α-Al2O3 [R-3c], La on Al's site next to Si on Al's site, charge -1, atom: Al with 6 O at 2.00 to 2.04 Å and 1 Si at 2.30 Å, 2.3 Å from the defect
functional: PBEsol ΔSCF on r2SCAN geometries
remark: such values missed their lab check, which had only other elements
core-level Al 2p binding-energy shift (relative to the perfect crystal): -0.88 eV

non-crystalline Al₂O₃ layer over a non-crystalline In₃GaZn₂O₈ underlayer, Al atom (bonded to 3 O at 1.72 to 1.80 Å and 1 Al at 2.75 Å; 1.6 Å from the defect's centre; 0.4 Å into the amorphous Al2O3 from the interface) at an O vacancy (charge 0; 1.2 Å into the amorphous Al2O3 from the interface) in a stack
functional: PBEsol ΔSCF on HSE06 geometries
remark: atoms' shifts narrowly missed their lab check; one small model of the interface; the frozen core made Al's shifts 12% off in test molecules
core-level Al 2p binding-energy shift (relative to the mean line inside the amorphous Al2O3 without the defect): -1.00 eV
initial-state part of the Al 2p shift (relative to the mean line inside the amorphous Al2O3 without the defect): -0.41 eV
final-state (screening) part of the Al 2p shift (relative to the mean line inside the amorphous Al2O3 without the defect): -0.59 eV